First-principles data

Formula  Space group  Functional  V/N [Å³ per atom]
Ta3Ge2Si4  C222  SevenNet-l3i5 (machine-learned potential)  15.3